Simulation summary

PET-OMat-S (machine-learned potential) gives CdHg$_{4}$Se$_{3}$Te$_{2}$ [Imm2] a Hill-averaged shear modulus G$_{H}$ of 13.97 GPa, an E$_{VRH}$ of 37.24 GPa, a Poisson's ratio (Hill) of 0.333, a longitudinal wave speed c$_{L}$ in a polycrystal of 2.811 km s⁻¹, a S-wave velocity of the polycrystalline material of 1.406 km s⁻¹ and an elastic Debye temperature θ$_{D}$ of 146.3 K.